## elementary step AlClI2* → AlClI* + I* at the Al/Sc-terminated (111) surface of Al3Sc
rev-vdW-DF2 results
aluminum-iodine distance in the activated complex (bond being broken): 3.40 Å
magnitude of the TS imaginary frequency with the slab atoms held fixed: 64 1/cm
Q_ads^TS (Bader, net): -1.17 e
zero-point energy correction to the forward activation energy: -0.01 eV

## reaction Al(N(CH3)2)I* → Al(N(CH3)2)* + I* on Al-terminated θ-CuAl2(001)
rev-vdW-DF2 results
remark: the surface itself rearranges
aluminum-iodine distance in the activated complex (bond being broken): 4.11 Å
magnitude of the TS imaginary frequency with the slab atoms held fixed: 25 1/cm
zero-point energy correction to the forward activation energy: -0.02 eV